Crystal & Case & Method & Remark & Result \\
\hline
amorphous SiO2 network & reaction Si-O + H2O → Si-OH + H-O of one molecule with one Si-O bond, attack on the Si of an SiO4 unit at one 1.61 Å bond chosen for a low saddle point, leaving O shared by 2 Si with a bridging angle of 132° & PBE0-D3(BJ) on r2SCAN+rVV10 geometries & the same calculation in r2SCAN+rVV10 missed its lab check on reaction energies; a learned potential made the glass & energy of the product minus that of the free molecule plus the empty glass -0.36 eV \\
the reaction Ta(CH3)Cl* → TaCl* + CH3* on N-terminated ε-TaN(10-11) & - & optB88-vdW//rev-vdW-DF2 & this method puts whole depositions too far uphill & reaction energy E_rxn, non-interacting separate adsorbates 0.02 eV \\
β-Si3N4(0001) with 6.0 OH and 6.0 NH per nm² & reaction O-H* + MoO2(acac)2 → O-MoO(OH)(acac)2* (MoO2(acac)2 = bis(acetylacetonato)dioxomolybdenum), 1.50 nm² cell & HSE06-D3(BJ)//r2SCAN+rVV10 & not checked against measurements; the slab has a lower form & energy of the adsorbed products relative to the separated reactants -0.57 eV \\
the reaction chain-C6* → CCCCC* + C* on Ni-terminated δ-Ni2Si(100) (axes b < a < c) & chain-C6: a chain of bare carbon atoms & optB88-vdW//rev-vdW-DF2 & not checked against measurements & reaction energy E_rxn, non-interacting separate adsorbates 1.01 eV \\